* thallium pentaphosphide (TlP5) in Pmc21, #26, Si incorporated on the P sublattice (site 4 of 8), substitution level 1/20: HSE (remark: doubtful: it includes the strain energy of another functional's geometry) ΔE_sub 1.22 eV
* stannite ZnCu2GeTe4, As incorporated on the Zn sublattice, substitution level 1/4: WC (remark: doubtful: it includes the strain energy of another functional's geometry) ΔE_sub 1.74 eV
* In5NAs4 in Imm2, #44, Fe incorporated on the In sublattice (next to 2 N), substitution level 1/15: r2SCAN+rVV10 (remark: doubtful: it includes the strain energy of another functional's geometry) ΔE_sub 1.43 eV
* AlHf3N in Cmcm, #63, In incorporated on the Al sublattice, substitution level 1/6: GGA-PBEsol ΔE_sub 0.47 eV
* Al8YCa3 in P3m1, #156, Na incorporated on the Ca sublattice (next to 12 Al and 4 Ca), substitution level 1/9: MACE-MPA-0 (machine-learned potential) ΔE_sub 0.93 eV
* NiAs-type scandium monotelluride, W incorporated on the Sc sublattice, substitution level 1/24: WC (remark: doubtful: it includes the strain energy of another functional's geometry) ΔE_sub 4.78 eV
* Fe4MnB2P in Fmmm, #69, Se incorporated on the P sublattice, substitution level 1/4: GGA-PBEsol ΔE_sub 2.17 eV
* Al3Ga4As7 in P1, #1, Sn incorporated on the Al sublattice (site 2 of 2), substitution level 1/6: r²SCAN (remark: doubtful) ΔE_sub 2.09 eV
* Ti2Ag in I4/mmm, Pd substituting for Ag, 1 in 9: HSE ΔE_sub -1.32 eV
* In4AgZr5 in P4/mmm, #123, Cd incorporated on the In sublattice (site 1 of 2), substitution level 1/16: r²SCAN ΔE_sub 0.48 eV
* PbZnS2 in P3m1, Cl substituting for S (site 4 of 4), 1 in 16: HSE06+D3(BJ) (remark: doubtful: it includes the strain energy of another functional's geometry) ΔE_sub 0.29 eV
* In3GaAs4 in Amm2, Ge substituting for In (site 2 of 4), 1 in 12: HSE (remark: doubtful: it includes the strain energy of another functional's geometry) ΔE_sub 1.43 eV
* hexagonal molybdenum(IV) telluride, P incorporated on the Mo sublattice, substitution level 1/8: r2SCAN+rVV10 ΔE_sub 2.95 eV
* BaCa2MgSe4 in Cmcm, Br substituting for Se (next to 4 Ca), 1 in 16: HSE (remark: doubtful: it includes the strain energy of another functional's geometry) ΔE_sub 0.85 eV
* epsilon-dititanium nitride, Nb incorporated on the Ti sublattice, substitution level 1/16: GGA-PBEsol ΔE_sub 0.66 eV
* pyrite-type GeN2, C incorporated on the Ge sublattice, substitution level 1/16: HSE ΔE_sub 5.93 eV
* rock-salt InN in Fm-3m, Cd substituting for In, 1 in 16: r2SCAN+rVV10 ΔE_sub 1.62 eV
* Al3B5P5As3 in P3m1, #156, Hg incorporated on the Al sublattice (site 2 of 3), substitution level 1/9: r2SCAN-L (remark: doubtful: it includes the strain energy of another functional's geometry) ΔE_sub 2.46 eV
* rock-salt zirconium(IV) carbide in Fm-3m, #225, Rh incorporated on the Zr sublattice, substitution level 1/16: GGA-PBEsol ΔE_sub 4.49 eV
* pyrite-type palladium dinitride in Pa-3, #205, Ti incorporated on the Pd sublattice, substitution level 1/16: GGA-PBEsol (remark: doubtful: the cell isn't fully relaxed) ΔE_sub -2.37 eV
* CoTa2 in I4/mcm, #140, Cd incorporated on the Ta sublattice, substitution level 1/16: GGA-PBEsol ΔE_sub 1.52 eV
* 6R-tantalum disulphide in R3m, #160, Pt incorporated on the Ta sublattice (site 1 of 2), substitution level 1/8: r2SCAN+SOC (remark: doubtful: it includes the strain energy of another functional's geometry) ΔE_sub 3.13 eV
* wurtzite-stannite HgCu2SiS4, Te incorporated on the Hg sublattice, substitution level 1/4: MS-B86bl (remark: doubtful: it includes the strain energy of another functional's geometry) ΔE_sub 1.78 eV
* Cd6STe5 in P3m1, #156, Al incorporated on the Cd sublattice (site 4 of 6), substitution level 1/18: HSE (remark: doubtful: it includes the strain energy of another functional's geometry) ΔE_sub 1.14 eV
* C2A (Ca2Al2O5) in Fmmm, #69, In incorporated on the Al sublattice (4-fold site), substitution level 1/8: PET-OMat-S (machine-learned potential) ΔE_sub 4.41 eV
* inverse perovskite InSc3N, W incorporated on the In sublattice, substitution level 1/8: GGA-PBEsol ΔE_sub 3.51 eV
* Al2Ru in I4/mmm, #139, Mg incorporated on the Ru sublattice, substitution level 1/9: HSE ΔE_sub 3.68 eV
* Al4Zn3Ba in P4/mmm, #123, Ga incorporated on the Al sublattice, substitution level 1/16: HSE (remark: doubtful: it includes the strain energy of another functional's geometry) ΔE_sub -0.13 eV
* Cu4IrNb in F-43m, #216, Zn incorporated on the Cu sublattice, substitution level 1/16: r2SCAN+rVV10 ΔE_sub -0.23 eV
* Cr2Hf2C3 in P-1, Mn substituting for Cr, 1 in 10: MACE-MPA-0 (machine-learned potential) ΔE_sub 0.10 eV
* stannite CZGeS in I-42m, #121, Ru incorporated on the Cu sublattice, substitution level 1/8: PET-OMat-S (machine-learned potential) ΔE_sub 2.20 eV
* CuRh5Sc2B2 in P4/mbm, #127, C incorporated on the B sublattice, substitution level 1/8: r²SCAN ΔE_sub 1.76 eV